When a S-MgCuAl2(001) slab (d_slab = 14.2 Å) is calculated with PBEsol (remark: doubtful: it includes the strain energy of another functional's geometry), the surface formation energy is 1.59 J m⁻².

When an α-strontium(001) slab (d_slab = 15.0 Å) is calculated with MACE-MPA-0 (machine-learned potential), the surface formation energy is 0.28 J m⁻².

When a TiPdSi2(010) slab [P21/m, #11] (d_slab = 3.5 Å) is calculated with r²SCAN, the surface formation energy is 1.40 J m⁻².

When a KAgSiO3(001) slab [C2/c, #15] (d_slab = 5.0 Å) is calculated with PBE (remark: doubtful: it includes the strain energy of another functional's geometry), the surface formation energy is 0.13 J m⁻².

We ran PBEsol on a CsRb3IrCuC4(11-20) slab [P3m1, #156] (d_slab = 10.9 Å) and found that its surface formation energy is 0.30 J m⁻².

We ran PBEsol on the (11-20) surface of ilmenite NaSbO3 [R-3] (8.0 Å film) and found that its surface formation energy is 1.14 J m⁻².

When a ThOs2Si2(100) slab [I4/mmm, #139] (d_slab = 4.2 Å) is calculated with PBEsol, the surface formation energy is 2.51 J m⁻².

We ran PBEsol on the (11-20) surface of In2AlSb3 [P3m1] (6.8 Å film) and found that its surface formation energy is 0.49 J m⁻².

When a rutile-type ruthenia(001) slab (d_slab = 7.8 Å) is calculated with PBEsol (remark: doubtful: it includes the strain energy of another functional's geometry), the surface formation energy is 1.95 J m⁻².

We ran r²SCAN on a CdZn3S2Se2(11-20) slab [P3m1, #156] (d_slab = 4.0 Å) (remark: doubtful: it includes the strain energy of another functional's geometry) and found that its surface formation energy is 0.30 J m⁻².

We ran PBE on the (111) surface of fluorite-type CoSi2 [Fm-3m] (9.3 Å film) and found that its surface formation energy is 1.49 J m⁻².

We ran revPBE on a KYS2(11-20) slab [R-3m, #166] (d_slab = 4.1 Å) (remark: doubtful: it includes the strain energy of another functional's geometry) and found that its surface formation energy is 0.40 J m⁻².

When a TiSiC2(11-20) slab [P63mc, #186] (d_slab = 6.4 Å) is calculated with PBE, the surface formation energy is 1.79 J m⁻².

We ran PBEsol on a LiAgF2(10-10) slab [R-3m, #166] (d_slab = 4.3 Å) and found that its surface formation energy is 0.72 J m⁻².

When the (100) surface of Mg2ZnO3 [P21/m] (15.3 Å film) is calculated with LDA, the surface formation energy is 3.01 J m⁻².

We ran PET-MAD-S 1.6 (machine-learned potential) on a PdAuSn8(010) slab [C222, #21] (d_slab = 5.8 Å) and found that its surface formation energy is 0.34 J m⁻².

We ran SevenNet-0 (machine-learned potential) on the (10-10) surface of HfWN2 [P-3m1] (7.6 Å film) and found that its surface formation energy is 0.39 J m⁻².

When a Ta2VC3(001) slab [Immm, #71] (d_slab = 18.6 Å) is calculated with PBE, the surface formation energy is 3.46 J m⁻².

We ran PET-OMat-S (machine-learned potential) on a Pb3SSe2(001) slab [Immm, #71] (d_slab = 12.8 Å) and found that its surface formation energy is 0.26 J m⁻².

We ran PBE on the (010) surface of Sb4SeTe5 [Cm] (6.3 Å film) and found that its surface formation energy is 0.29 J m⁻².

We ran PET-OMat-S (machine-learned potential) on a MoGeSi(010) slab [P21/m, #11] (d_slab = 6.8 Å) and found that its surface formation energy is 1.84 J m⁻².

We ran PBE on a TiMo5(100) slab [P2/m, #10] (d_slab = 8.3 Å) and found that its surface formation energy is 3.19 J m⁻².

We ran PBEsol on a ThCd2(11-20) slab [P6/mmm, #191] (d_slab = 10.0 Å) and found that its surface formation energy is 1.12 J m⁻².

When the (11-20) surface of Au2Ag [P-3m1] (5.8 Å film) is calculated with PBEsol, the surface formation energy is 1.22 J m⁻².